Relaxed structures from a DFT study of Co substituting for Si at the coincidence interface of C54 TiSi2(001) with Si-terminated 3C-SiC(111)

They can include metastable forms and reference structures, such as a clean host or a free molecule. Learned potentials proposed many of the starting structures, and made any amorphous part.

A slab (C28CoSi69Ti21, net moment 1 μB), relaxed in r2SCAN with the first 23 atoms held:
119
Lattice="7.1153 4.1324 0 -7.1577 4.1324 0 0 0 36.32" pbc="T T F"
Si 2.013 2.316 14.02
Si -1.06 2.913 13.993
Si 0.956 5.28 13.977
Si -2.12 5.855 14.02
Si -0.066 8.226 14.012
Si -4.133 3.515 14.056
Si 4.022 4.667 14.057
C -3.802 5.279 14.547
C 0.277 1.771 14.618
C -0.731 4.649 14.614
C -2.76 2.281 14.693
C 5.426 3.492 14.686
C 2.333 4.121 14.692
C 1.263 7.054 14.693
Ti -1.344 1.059 16.422
Si 0.933 2.021 16.514
Si -1.376 4.418 16.481
Ti 0.907 5.341 16.52
Si -3.173 2.805 16.6
Si 2.775 3.618 16.587
Si -6.112 3.726 16.58
Si -1.448 6.82 16.588
Ti -3.806 5.271 16.728
Si 2.006 2.318 6.502
Si -1.057 2.916 6.504
Si -4.112 3.499 6.5
Si 4.035 4.677 6.502
Si 0.969 5.273 6.504
Si -2.089 5.854 6.5
Si -0.063 8.226 6.503
C 0.304 1.733 7.103
C -2.753 2.316 7.102
C 5.397 3.494 7.097
C 2.332 4.092 7.099
C -0.728 4.682 7.11
C -3.79 5.271 7.101
C 1.302 7.046 7.101
Si 0.304 1.729 9.001
Si -2.756 2.318 8.999
Si 5.394 3.498 8.995
Si 2.331 4.09 8.997
Si -0.733 4.682 9.002
Si -3.791 5.273 8.999
Si 1.302 7.044 9
C -1.395 1.134 9.616
C 3.695 2.912 9.617
C 0.629 3.503 9.614
C -2.433 4.091 9.619
C -5.487 4.682 9.621
C 2.664 5.857 9.62
C -0.396 6.454 9.614
Si -1.398 1.134 11.506
Si 3.695 2.909 11.511
Si 0.625 3.494 11.5
Si -2.439 4.093 11.512
Si -5.484 4.684 11.516
Si 2.671 5.859 11.511
Si -0.405 6.46 11.501
C 1.986 2.336 12.121
C -1.083 2.905 12.113
C -4.131 3.482 12.143
C 0.964 5.272 12.117
C -2.089 5.87 12.121
C -0.07 8.229 12.126
C 4.029 4.672 12.152
Ti -0.232 3.201 18.558
Si -0.168 0.468 18.715
Si -2.612 1.712 18.677
Ti -4.902 3.178 18.685
Ti 4.452 3.218 18.678
Si 2.181 4.673 18.693
Si -0.291 5.936 18.737
Si 2.099 1.777 18.829
Si -2.564 4.63 18.831
Si -0.268 1.813 20.804
Ti -2.606 3.166 20.848
Si -0.197 4.579 20.81
Ti 2.144 3.23 20.855
Si -4.978 4.566 20.867
Si 4.575 4.582 20.857
Si 2.084 5.945 20.856
Si -2.638 5.967 20.866
Ti -0.248 7.334 20.852
Ti 0.96 1.139 22.976
Si -1.371 2.544 22.978
Si 3.357 2.514 22.975
Si -3.826 3.866 22.985
Si 0.913 3.858 22.985
Si 5.687 3.867 22.961
Ti -1.424 5.25 22.977
Ti 3.328 5.265 22.98
Si 0.972 6.657 22.972
Ti -1.438 1.13 25.072
Si -3.755 2.537 25.126
Si 0.964 2.542 25.142
Si -6.185 3.857 25.1
Si 3.294 3.852 25.078
Ti -3.794 5.262 25.11
Ti 0.951 5.266 25.095
Si -1.426 6.664 25.081
Si -1.452 3.858 25.168
Si -0.144 0.572 27.121
Si -2.613 1.717 27.25
Si 2.131 1.799 27.239
Ti 4.49 3.124 27.228
Si 2.19 4.59 27.21
Si -0.346 5.941 27.175
Ti -5.011 3.191 27.325
Si -2.613 4.543 27.304
Ti -0.204 3.269 27.398
Co -0.239 7.482 28.837
Ti 2.326 3.258 29.348
Si -4.334 4.858 29.312
Si 0.983 5.544 29.306
Si 0.178 1.446 29.39
Ti -2.605 2.905 29.388
Ti -1.712 5.67 29.402
Si 4.922 4.372 29.5
Si -0.226 3.635 30.161

A slab (C28CoSi69Ti21, net moment 1 μB), relaxed in r2SCAN with the first 23 atoms held:
119
Lattice="7.1153 4.1324 0 -7.1577 4.1324 0 0 0 36.32" pbc="T T F"
Si 2.013 2.316 14.02
Si -1.06 2.913 13.993
Si 0.956 5.28 13.977
Si -2.12 5.855 14.02
Si -0.066 8.226 14.012
Si -4.133 3.515 14.056
Si 4.022 4.667 14.057
C -3.802 5.279 14.547
C 0.277 1.771 14.618
C -0.731 4.649 14.614
C -2.76 2.281 14.693
C 5.426 3.492 14.686
C 2.333 4.121 14.692
C 1.263 7.054 14.693
Ti -1.344 1.059 16.422
Si 0.933 2.021 16.514
Si -1.376 4.418 16.481
Ti 0.907 5.341 16.52
Si -3.173 2.805 16.6
Si 2.775 3.618 16.587
Si -6.112 3.726 16.58
Si -1.448 6.82 16.588
Ti -3.806 5.271 16.728
Si 2.005 2.319 6.502
Si -1.057 2.916 6.504
Si -4.112 3.499 6.5
Si 4.035 4.677 6.501
Si 0.968 5.273 6.504
Si -2.089 5.854 6.5
Si -0.063 8.227 6.503
C 0.304 1.733 7.103
C -2.753 2.316 7.102
C 5.397 3.494 7.097
C 2.332 4.092 7.099
C -0.728 4.682 7.11
C -3.79 5.272 7.101
C 1.301 7.046 7.101
Si 0.304 1.729 9.001
Si -2.756 2.318 8.999
Si 5.394 3.498 8.995
Si 2.331 4.09 8.997
Si -0.733 4.682 9.002
Si -3.792 5.273 8.999
Si 1.302 7.044 9
C -1.395 1.134 9.616
C 3.695 2.912 9.617
C 0.629 3.503 9.614
C -2.433 4.092 9.619
C -5.487 4.682 9.621
C 2.664 5.857 9.62
C -0.396 6.454 9.614
Si -1.398 1.134 11.506
Si 3.695 2.909 11.511
Si 0.625 3.494 11.5
Si -2.439 4.093 11.512
Si -5.484 4.684 11.516
Si 2.671 5.859 11.511
Si -0.405 6.46 11.501
C 1.986 2.336 12.121
C -1.083 2.905 12.113
C -4.131 3.482 12.143
C 0.964 5.272 12.117
C -2.089 5.87 12.121
C -0.07 8.229 12.126
C 4.029 4.672 12.152
Ti -0.231 3.202 18.56
Si -0.167 0.465 18.715
Si -2.61 1.712 18.679
Ti -4.901 3.177 18.686
Ti 4.454 3.22 18.676
Si 2.182 4.671 18.695
Si -0.29 5.936 18.738
Si 2.1 1.779 18.829
Si -2.563 4.632 18.83
Si -0.263 1.815 20.802
Ti -2.604 3.17 20.846
Si -0.19 4.577 20.81
Ti 2.146 3.229 20.861
Si -4.976 4.565 20.866
Si 4.579 4.583 20.859
Si 2.084 5.944 20.864
Si -2.639 5.971 20.864
Ti -0.245 7.332 20.857
Ti 0.963 1.138 22.97
Si -1.368 2.549 22.968
Si 3.366 2.519 22.988
Si -3.827 3.873 22.987
Si 0.919 3.867 22.998
Si 5.678 3.853 22.966
Ti -1.419 5.254 22.964
Ti 3.334 5.266 22.987
Si 0.985 6.656 22.986
Ti -1.413 1.129 25.059
Si -3.755 2.526 25.127
Si 0.964 2.52 25.131
Si -6.209 3.874 25.108
Si -1.456 3.876 25.125
Si 3.295 3.869 25.103
Ti -3.808 5.264 25.137
Ti 0.951 5.269 25.141
Si -1.393 6.64 25.115
Si -0.282 0.398 27.185
Si -2.599 1.721 27.203
Ti 4.465 3.075 27.224
Si 2.083 1.856 27.26
Ti -4.979 3.244 27.299
Ti -0.243 3.226 27.289
Si -2.617 4.53 27.315
Si 2.176 4.628 27.29
Si -0.27 5.977 27.276
Co 0.728 1.203 29.003
Si 5.407 4.437 29.266
Ti -2.315 2.865 29.382
Ti 2.612 3.291 29.376
Si -4.154 4.849 29.43
Ti -1.597 5.613 29.4
Si 2.378 5.873 29.433
Si 0.439 7.221 29.35
Si 0.148 3.417 29.877

A slab (C28CoSi69Ti21, net moment 0.3 μB), relaxed in r2SCAN with the first 23 atoms held:
119
Lattice="7.1153 4.1324 0 -7.1577 4.1324 0 0 0 36.32" pbc="T T F"
Si 2.013 2.316 14.02
Si -1.06 2.913 13.993
Si 0.956 5.28 13.977
Si -2.12 5.855 14.02
Si -0.066 8.226 14.012
Si -4.133 3.515 14.056
Si 4.022 4.667 14.057
C -3.802 5.279 14.547
C 0.277 1.771 14.618
C -0.731 4.649 14.614
C -2.76 2.281 14.693
C 5.426 3.492 14.686
C 2.333 4.121 14.692
C 1.263 7.054 14.693
Ti -1.344 1.059 16.422
Si 0.933 2.021 16.514
Si -1.376 4.418 16.481
Ti 0.907 5.341 16.52
Si -3.173 2.805 16.6
Si 2.775 3.618 16.587
Si -6.112 3.726 16.58
Si -1.448 6.82 16.588
Ti -3.806 5.271 16.728
Co 0.301 1.729 5.02
Si 1.96 2.297 6.499
Si -1.027 2.895 6.471
Si -4.121 3.505 6.495
Si 4.045 4.686 6.508
Si 0.964 5.266 6.496
Si -2.088 5.861 6.51
Si -0.039 8.257 6.481
C -2.751 2.328 7.086
C 5.409 3.502 7.083
C 2.339 4.081 7.071
C -0.732 4.678 7.098
C -3.795 5.278 7.09
C 1.299 7.038 7.093
C 0.301 1.729 7.24
Si -2.753 2.321 8.987
Si 5.398 3.503 8.986
Si 2.332 4.085 8.985
Si -0.732 4.68 8.993
Si -3.795 5.273 8.994
Si 1.3 7.043 8.993
Si 0.301 1.728 9.052
C -1.405 1.134 9.636
C 3.697 2.912 9.611
C 0.632 3.512 9.632
C -2.433 4.092 9.615
C -5.481 4.675 9.642
C 2.665 5.855 9.611
C -0.397 6.454 9.612
Si -1.405 1.134 11.512
Si 3.694 2.909 11.506
Si 0.627 3.501 11.505
Si -2.438 4.093 11.507
Si -5.48 4.679 11.522
Si 2.671 5.858 11.505
Si -0.405 6.462 11.497
C 1.987 2.336 12.126
C -1.083 2.906 12.118
C -4.127 3.479 12.15
C 0.965 5.277 12.123
C -2.09 5.87 12.123
C -0.071 8.23 12.131
C 4.025 4.67 12.159
Ti -0.232 3.202 18.56
Si -0.169 0.465 18.718
Si -2.612 1.712 18.68
Ti -4.901 3.177 18.684
Ti 4.452 3.221 18.677
Si 2.183 4.675 18.695
Si -0.289 5.941 18.737
Si 2.098 1.775 18.828
Si -2.561 4.63 18.83
Si -0.265 1.814 20.806
Ti -2.602 3.167 20.85
Si -0.197 4.581 20.806
Ti 2.145 3.229 20.852
Si -4.972 4.564 20.864
Si 4.578 4.579 20.864
Si 2.08 5.947 20.863
Si -2.642 5.97 20.863
Ti -0.249 7.335 20.863
Ti 0.965 1.138 22.967
Si -1.372 2.531 22.985
Si 3.362 2.522 22.973
Si -3.822 3.865 22.985
Si 0.912 3.867 22.976
Si 5.682 3.87 22.99
Ti -1.42 5.256 22.964
Ti 3.328 5.268 22.987
Si 0.98 6.673 22.992
Ti -1.385 1.123 25.127
Si -3.759 2.529 25.127
Si 0.973 2.533 25.101
Si -6.216 3.874 25.135
Si -1.448 3.87 25.11
Si 3.308 3.873 25.093
Ti -3.806 5.266 25.107
Ti 0.937 5.267 25.106
Si -1.385 6.647 25.109
Si 2.034 1.775 27.224
Ti 4.458 3.146 27.2
Si 2.112 4.567 27.209
Si -2.586 1.766 27.25
Ti -4.927 3.235 27.304
Ti -0.245 3.224 27.268
Si -2.554 4.633 27.255
Si -0.215 6.04 27.251
Si -0.151 0.418 27.367
Si -4.109 4.998 29.215
Ti -2.453 3.124 29.348
Ti 2.264 3.206 29.348
Si 2.468 5.72 29.268
Ti -1.697 6.052 29.304
Si 4.722 4.598 29.4
Si -0.084 1.832 29.486
Si -0.017 4.208 29.751

A slab (C28CoSi69Ti21, net moment 0.4 μB), relaxed in r2SCAN with the first 23 atoms held:
119
Lattice="7.1153 4.1324 0 -7.1577 4.1324 0 0 0 36.32" pbc="T T F"
Si 2.013 2.316 14.02
Si -1.06 2.913 13.993
Si 0.956 5.28 13.977
Si -2.12 5.855 14.02
Si -0.066 8.226 14.012
Si -4.133 3.515 14.056
Si 4.022 4.667 14.057
C -3.802 5.279 14.547
C 0.277 1.771 14.618
C -0.731 4.649 14.614
C -2.76 2.281 14.693
C 5.426 3.492 14.686
C 2.333 4.121 14.692
C 1.263 7.054 14.693
Ti -1.344 1.059 16.422
Si 0.933 2.021 16.514
Si -1.376 4.418 16.481
Ti 0.907 5.341 16.52
Si -3.173 2.805 16.6
Si 2.775 3.618 16.587
Si -6.112 3.726 16.58
Si -1.448 6.82 16.588
Ti -3.806 5.271 16.728
Si 2.006 2.318 6.502
Si -1.057 2.916 6.504
Si -4.112 3.499 6.5
Si 4.035 4.677 6.502
Si 0.969 5.273 6.504
Si -2.089 5.854 6.5
Si -0.063 8.226 6.503
C 0.304 1.733 7.103
C -2.753 2.316 7.102
C 5.397 3.494 7.097
C 2.332 4.092 7.099
C -0.728 4.682 7.11
C -3.79 5.271 7.101
C 1.302 7.046 7.101
Si 0.304 1.729 9.001
Si -2.756 2.318 8.999
Si 5.394 3.498 8.995
Si 2.331 4.09 8.997
Si -0.733 4.682 9.002
Si -3.791 5.273 8.999
Si 1.302 7.044 9
C -1.395 1.134 9.616
C 3.695 2.912 9.617
C 0.629 3.503 9.615
C -2.433 4.091 9.619
C -5.487 4.682 9.621
C 2.664 5.857 9.62
C -0.396 6.454 9.614
Si -1.398 1.134 11.506
Si 3.695 2.909 11.511
Si 0.625 3.494 11.501
Si -2.439 4.093 11.512
Si -5.484 4.684 11.516
Si 2.671 5.859 11.511
Si -0.405 6.46 11.501
C 1.986 2.336 12.121
C -1.083 2.905 12.113
C -4.131 3.482 12.143
C 0.964 5.272 12.117
C -2.089 5.87 12.121
C -0.07 8.229 12.126
C 4.029 4.672 12.152
Ti -0.227 3.204 18.561
Si -0.168 0.466 18.72
Si -2.607 1.714 18.68
Ti -4.899 3.179 18.687
Ti 4.455 3.221 18.674
Si 2.187 4.679 18.695
Si -0.286 5.94 18.735
Si 2.101 1.777 18.83
Si -2.56 4.631 18.827
Si -0.247 1.816 20.809
Ti -2.601 3.17 20.845
Si -0.183 4.582 20.804
Ti 2.154 3.232 20.853
Si -4.971 4.57 20.875
Si 4.58 4.581 20.852
Si -2.637 5.972 20.859
Si 2.08 5.953 20.875
Ti -0.237 7.33 20.86
Ti 0.965 1.13 23
Si -1.369 2.545 22.953
Si 3.364 2.506 22.976
Si -3.831 3.868 22.998
Si 0.932 3.879 22.983
Si 5.696 3.864 22.957
Ti -1.412 5.258 22.955
Ti 3.346 5.269 22.983
Si 1.001 6.696 23.02
Ti -1.387 1.13 25.038
Si -3.705 2.517 25.131
Si 0.999 2.556 25.113
Si -1.413 3.856 25.095
Si 3.319 3.873 25.082
Ti -3.792 5.258 25.129
Ti 0.963 5.284 25.12
Si -1.419 6.662 25.066
Si -6.285 3.936 25.316
Si -2.422 1.701 27.222
Ti 4.406 3.063 27.189
Si -2.448 4.591 27.225
Si 2.184 4.573 27.194
Si -0.215 6.239 27.184
Si 1.824 1.622 27.269
Ti -4.823 3.207 27.328
Ti -0.179 3.299 27.287
Co -0.365 0.412 27.535
Si -3.942 4.954 29.136
Si 2.766 5.73 29.205
Ti -2.173 3.023 29.317
Ti 2.461 3.227 29.334
Ti -1.607 5.972 29.334
Si 0.534 7.428 29.289
Si 0.235 1.734 29.419
Si 5.124 4.477 29.427
Si 0.206 4.201 29.777

A slab (C28CoSi69Ti21, net moment 0.7 μB), relaxed in r2SCAN with the first 23 atoms held:
119
Lattice="7.1153 4.1324 0 -7.1577 4.1324 0 0 0 36.32" pbc="T T F"
Si 2.013 2.316 14.02
Si -1.06 2.913 13.993
Si 0.956 5.28 13.977
Si -2.12 5.855 14.02
Si -0.066 8.226 14.012
Si -4.133 3.515 14.056
Si 4.022 4.667 14.057
C -3.802 5.279 14.547
C 0.277 1.771 14.618
C -0.731 4.649 14.614
C -2.76 2.281 14.693
C 5.426 3.492 14.686
C 2.333 4.121 14.692
C 1.263 7.054 14.693
Ti -1.344 1.059 16.422
Si 0.933 2.021 16.514
Si -1.376 4.418 16.481
Ti 0.907 5.341 16.52
Si -3.173 2.805 16.6
Si 2.775 3.618 16.587
Si -6.112 3.726 16.58
Si -1.448 6.82 16.588
Ti -3.806 5.271 16.728
Si 2.006 2.318 6.502
Si -1.057 2.916 6.504
Si -4.112 3.499 6.5
Si 4.035 4.677 6.502
Si 0.969 5.273 6.504
Si -2.089 5.854 6.5
Si -0.063 8.226 6.503
C 0.304 1.733 7.103
C -2.753 2.315 7.102
C 5.397 3.494 7.097
C 2.332 4.092 7.099
C -0.728 4.682 7.11
C -3.79 5.271 7.101
C 1.302 7.045 7.101
Si 0.304 1.729 9.001
Si -2.756 2.318 8.999
Si 5.394 3.498 8.995
Si 2.331 4.09 8.997
Si -0.733 4.682 9.002
Si -3.791 5.273 8.999
Si 1.302 7.043 9
C -1.395 1.134 9.616
C 3.695 2.912 9.617
C 0.629 3.502 9.614
C -2.433 4.091 9.619
C -5.487 4.681 9.621
C 2.664 5.857 9.62
C -0.396 6.454 9.614
Si -1.398 1.134 11.506
Si 3.695 2.909 11.511
Si 0.625 3.494 11.5
Si -2.439 4.093 11.512
Si -5.484 4.683 11.516
Si 2.671 5.859 11.511
Si -0.405 6.46 11.501
C 1.986 2.336 12.121
C -1.083 2.905 12.113
C -4.131 3.482 12.143
C 0.964 5.272 12.117
C -2.089 5.869 12.121
C -0.07 8.229 12.126
C 4.029 4.672 12.152
Ti -0.23 3.202 18.558
Si -0.165 0.466 18.717
Si -2.61 1.71 18.678
Ti -4.899 3.179 18.687
Ti 4.455 3.22 18.678
Si 2.184 4.674 18.693
Si -0.288 5.939 18.739
Si 2.099 1.779 18.828
Si -2.561 4.635 18.83
Si -0.261 1.814 20.801
Ti -2.599 3.168 20.841
Si -0.191 4.581 20.809
Ti 2.15 3.231 20.857
Si -4.972 4.567 20.867
Si 4.582 4.583 20.86
Si 2.095 5.943 20.861
Si -2.638 5.971 20.869
Ti -0.243 7.333 20.86
Ti 0.964 1.136 22.973
Si 3.366 2.527 22.984
Si -1.362 2.555 22.963
Si -3.818 3.877 22.98
Si 0.918 3.862 22.989
Si 5.687 3.856 22.971
Ti -1.414 5.256 22.976
Ti 3.338 5.265 22.991
Si 0.989 6.651 22.975
Ti -1.394 1.138 25.044
Si -3.763 2.529 25.118
Si 0.994 2.54 25.124
Si -6.181 3.842 25.101
Si -1.449 3.867 25.144
Si 3.311 3.878 25.121
Ti -3.788 5.275 25.116
Ti 0.958 5.268 25.115
Si -1.389 6.654 25.134
Si -0.136 0.526 27.141
Si -2.526 1.848 27.178
Si 2.071 4.496 27.238
Si 2.094 1.716 27.257
Ti -4.963 3.147 27.341
Ti 4.485 3.16 27.255
Si -2.636 4.589 27.279
Si -0.271 5.867 27.258
Ti -0.238 3.164 27.365
Co 5.582 4.722 28.952
Si 3.267 5.338 29.121
Si 0.215 7.415 29.08
Si -4.372 4.757 29.324
Ti 2.28 3.089 29.366
Ti -2.315 3.164 29.395
Ti -1.807 5.83 29.367
Si 0.02 1.928 29.835
Si 0.105 4.267 29.871

A slab (C28CoSi69Ti21, net moment 7 μB), relaxed in r2SCAN with the first 23 atoms held:
119
Lattice="7.1153 4.1324 0 -7.1577 4.1324 0 0 0 36.32" pbc="T T F"
Si 2.013 2.316 14.02
Si -1.06 2.913 13.993
Si 0.956 5.28 13.977
Si -2.12 5.855 14.02
Si -0.066 8.226 14.012
Si -4.133 3.515 14.056
Si 4.022 4.667 14.057
C -3.802 5.279 14.547
C 0.277 1.771 14.618
C -0.731 4.649 14.614
C -2.76 2.281 14.693
C 5.426 3.492 14.686
C 2.333 4.121 14.692
C 1.263 7.054 14.693
Ti -1.344 1.059 16.422
Si 0.933 2.021 16.514
Si -1.376 4.418 16.481
Ti 0.907 5.341 16.52
Si -3.173 2.805 16.6
Si 2.775 3.618 16.587
Si -6.112 3.726 16.58
Si -1.448 6.82 16.588
Ti -3.806 5.271 16.728
Si 2.005 2.319 6.498
Si -1.055 2.909 6.499
Si -4.116 3.5 6.498
Si 4.033 4.681 6.497
Si 0.972 5.271 6.499
Si -2.091 5.861 6.495
Si -0.061 8.222 6.5
C 0.308 1.728 7.106
C -2.754 2.319 7.103
C 5.396 3.499 7.101
C 2.334 4.09 7.102
C -0.728 4.681 7.101
C -3.789 5.272 7.103
C 1.303 7.042 7.105
Si 0.305 1.727 9.002
Si -2.756 2.319 8.999
Si 5.394 3.499 8.996
Si 2.332 4.089 8.999
Si -0.733 4.682 8.997
Si -3.791 5.272 8.999
Si 1.302 7.042 9.002
C -1.395 1.135 9.617
C 3.696 2.912 9.618
C 0.629 3.503 9.613
C -2.432 4.092 9.618
C -5.486 4.681 9.623
C 2.665 5.856 9.621
C -0.397 6.454 9.614
Si -1.398 1.135 11.507
Si 3.695 2.909 11.511
Si 0.625 3.495 11.499
Si -2.438 4.093 11.511
Si -5.484 4.683 11.517
Si 2.671 5.859 11.512
Si -0.405 6.46 11.5
C 1.986 2.336 12.121
C -1.083 2.905 12.113
C -4.13 3.482 12.143
C 0.964 5.272 12.117
C -2.089 5.87 12.121
C -0.07 8.229 12.125
C 4.03 4.672 12.152
Ti -0.23 3.202 18.558
Si -0.166 0.468 18.715
Si -2.61 1.712 18.678
Ti -4.9 3.179 18.685
Ti 4.454 3.219 18.678
Si 2.183 4.674 18.693
Si -0.289 5.937 18.738
Si 2.1 1.778 18.829
Si -2.562 4.63 18.831
Si -0.263 1.814 20.805
Ti -2.601 3.167 20.848
Si -0.192 4.58 20.81
Ti 2.149 3.231 20.855
Si -4.973 4.567 20.867
Si 4.581 4.583 20.857
Si 2.089 5.946 20.857
Si -2.633 5.968 20.867
Ti -0.243 7.335 20.853
Ti 0.966 1.141 22.977
Si -1.365 2.546 22.978
Si 3.363 2.516 22.976
Si -3.82 3.868 22.985
Si 0.919 3.86 22.986
Si 5.693 3.869 22.961
Ti -1.417 5.252 22.977
Ti 3.334 5.267 22.98
Si 0.978 6.659 22.972
Ti -1.429 1.132 25.073
Si -3.746 2.538 25.127
Si 0.973 2.544 25.142
Si -6.176 3.859 25.101
Si 3.302 3.854 25.079
Ti -3.786 5.264 25.11
Ti 0.959 5.268 25.096
Si -1.417 6.666 25.081
Si -1.444 3.86 25.169
Si -0.134 0.575 27.121
Si 2.14 1.8 27.24
Ti 4.499 3.128 27.228
Si 2.199 4.593 27.212
Si -0.337 5.943 27.176
Si -2.603 1.72 27.251
Ti -5.001 3.193 27.325
Si -2.604 4.546 27.304
Ti -0.195 3.271 27.398
Co -0.231 7.485 28.837
Ti 2.334 3.26 29.349
Si -4.327 4.859 29.315
Si 0.993 5.548 29.306
Si 0.183 1.45 29.391
Ti -2.594 2.908 29.388
Ti -1.704 5.674 29.403
Si 4.929 4.375 29.5
Si -0.217 3.64 30.161
